melt-quenched amorphous InGaZnO₄ (quench rate 3 K/ps), O atom (of a hydroxyl; neighbours Zn at 1.99 Å (which has 5 O), Zn at 2.00 Å (4 O), In at 2.24 Å (7 O); H at 0.984 Å; 0.98 Å from the defect) at interstitial H (charge -1; as a hydroxyl; nearest metals Ga at 2.4 Å, Zn at 2.5 Å, Zn at 2.6 Å, In at 2.7 Å and In at 2.8 Å) | r2SCAN (remark: not checked against measurements; a learned potential made the glass; metals trap two of the electrons, and in HSE06 such forms are almost never as stable as charge +1; includes a lasting rearrangement of the glass; without the cell's charged background, about 0.2 eV higher per unit of positive charge; with the core hole its sign may differ) | initial-state contribution to the O 1s binding energy shift from the average over O atoms in the defect-free film 0.53 eV | initial-state contribution to the O 1s binding energy shift, referenced to the same atom with no defect present 0.23 eV